Calculated properties

Task: estimate the rev-vdW-DF2 result for SOCl2 adsorbed on the bare (110) facet of Mo (coverage 0.89 per nm², reacted: split into S (on Mo), O (on Mo) and 2 × Cl (on Mo), 1 S-O and 2 S-Cl bonds opened) (remark: the same calculation in r2SCAN+rVV10 missed its lab check).
Answer: reactive adsorption energy from the gas (negative if exothermic) -11.25 eV

Q: What does HSE06 on r²SCAN geometries give for a Ga atom (bonded to 5 O at 1.86 to 2.04 Å) in amorphous In-Ga-Zn oxide (In:Ga:Zn = 2:3:1) (defect-free, quenched sample 2) (remark: such values missed their lab check; a learned potential made the glass)?
A: The quadrupole coupling C_Q of ⁷¹Ga is 15.8 MHz.

Task: estimate the r²SCAN+rVV10//rev-vdW-DF2 result for the sublimation 1/2 In2(C6H9F3NO)2(Me)4(s) → InC8F3H15NO(g) (C6H9F3NO has SMILES CC(C)(C)N=C([O-])C(F)(F)F) (molecular crystal, space group P21/c, 2 formula units per primitive cell, hypothetical packing copied from the Al analogue, an ordered model of a disordered crystal) (remark: the same calculation in rev-vdW-DF2 missed its lab check on differences between like compounds).
Answer: static sublimation energy (no vibrations) 118.9 kJ/mol and sublimation enthalpy at 298 K (estimated as the static energy minus 2RT) 113.9 kJ/mol

Task: estimate the rev-vdW-DF2 result for CH3C(CH)OH adsorbed on the (111) facet of CoSi2 with Si as the terminating layer.
Answer: net Bader charge on the adsorbate -0.56 e, work function change on adsorption (one adsorbate per 1.12 nm²) -0.69 eV and highest harmonic wavenumber of the adsorbate 3180 cm-1

Q: What does optB88-vdW//r²SCAN+rVV10 give for the reaction Mo(CO)6 → Mo(CO)5* + CO* at a full inhibitor layer of 3-hexyne (bound by hexyne → C6H9* + ½ H2; 3.4 per nm²) on W (110), bare (A = 1.48 nm² per cell) (remark: not checked against measurements; a structure isn't fully relaxed; from a constrained structure, not a true saddle)?
A: The transition-state energy (relative to the separated reactants) is 2.17 eV, the activation barrier (from the adsorbed state) is 2.72 eV and the shift of the transition-state energy by the inhibitor (inhibited less uninhibited surface, each at its best site) is 6.67 eV.

Q: What does r²SCAN+rVV10 give for a free-standing (0001) film of 8 cation layers cut from α (corundum, R-3c) Al2O3 (indexed on a 4.8 × 4.8 × 13.0 Å cell, with 2 HF taken up on each face per 20 Å² cell) (remark: not checked against measurements)?
A: The surface stress along the cell's 4.75 Å edge (positive if tensile) is -0.13 N/m, the surface stress perpendicular to the cell's 4.75 Å edge (positive if tensile) is -1.14 N/m and the magnitude of the shear surface stress along the cell's 4.75 Å edge is 0.88 N/m.

Task: estimate the a mean-field microkinetic model on rev-vdW-DF2 (worse than guessing on published processes) result for RhSi thermal ALD with sequential Rh(C2H4)2Cp and SiH2Cl2 pulses on Si-terminated RhSi(011) (MnP-type cell with b < a < c) (doses: 10 Pa for 2 s then 100 Pa for 10 s, with 5 s purges) (remark: this model missed its lab check; the model has no sink for the precursor's carbon, so any that stays limits growth; some by-products' volatility is assumed; self-limited growth, with solid C favoured).
Answer: net Rh growth per cycle (300 °C) 1.7 atoms/nm² and net Si growth per cycle (300 °C) 1.7 atoms/nm²

Task: estimate the RPBE on rescaled rev-vdW-DF2 geometries result for a single nitrogen atom substituted into the copper lattice 2.1 Å beneath the (111) face (N moves off-site on relaxation) (remark: the same calculation in rev-vdW-DF2 missed its lab check on pure metals).
Answer: substitution energy (N taken from gaseous NH3 minus 3/2 H2, Cu returned to solid Cu) 3.51 eV and segregation energy (from the like site 4.1 Å deep, negative if this site is favored) -0.25 eV